When Ag5AuInSn (I212121, No. 24) is calculated with PBEsol, the V/N is 18.0 Å³ per atom.

We ran PBEsol on a (010) slab of Ti3MoN2 (Imm2, No. 44) (film thickness 4.1 Å) and found that its surface energy γ is 2.05 J m-2.